According to mBEEF, the (010) surface of Sc3GaN4 [C2/m] (7.8 Å film) (remark: doubtful: it includes the strain energy of another functional's geometry) has a surface energy of 2.66 J/m2.
At the HISS level, Hf5Mn4Ga [P4/mmm] shows a density of states within about 0.2 eV of the Fermi level of 0.378 states/eV per atom, a spin polarisation near the Fermi level of -23.66 % and a largest spin moment on one atom of 4.234 μB.
At the hybrid DFT (HSE06) level, Ac_i^{0} in AcHgO6I [P312] (supercell size: 27 atoms) shows a calculated widest gap near the Fermi level of 1.780 eV and a calculated gap between filled and empty levels of 0.000 eV.
According to DFT (PBEsol), Li6Be3SiGe2 [Imm2] has a shear modulus (Hill average) of 58.83 GPa, a Young's modulus (Hill average) of 134.7 GPa, a highest zone-centre vibration of the computed cell of 504.0 cm⁻¹, an energy of mixing from Li2BeSi and Li2BeGe in the F-43m structure of 0.012 meV/atom, a Poisson's ratio (Hill average) of 0.145 and a longitudinal speed of sound in a polycrystal of 7.157 km/s.
According to DFT (PBEsol), a neutral In vacancy in Heusler TiCu2In [Fm-3m] (32-atom cell) has a density of states within about 0.4 eV of the Fermi level of 0.498 states/eV per atom.
According to r2SCAN+SOC, Ba2IrCu [R3m] has a density of states within about 0.4 eV of the Fermi level of 0.652 states/eV per atom.
According to mBEEF, H_i^{0} in LuCr4Al8 [I4/mmm] (supercell size: 26 atoms) has a density of states within about 0.4 eV of the Fermi level of 0.501 states/eV per atom, a spin polarisation near the Fermi level of -11.68 % and a largest spin moment on one atom of 1.146 μB.
At the DFT (r2SCAN) level, Cu substituting for Sn in Pb6Sn2S7Se [Pmmm] (1 in 4) (remark: doubtful: the cell's symmetry or starting geometry may have kept it from a lower structure) shows a lattice constant a of 4.203 Å, a lattice constant b of 8.369 Å, a lattice constant c of 11.81 Å, a mean distance from the doped site to its 6 nearest neighbours of 2.755 Å and a change in volume per atom of -2.036 %.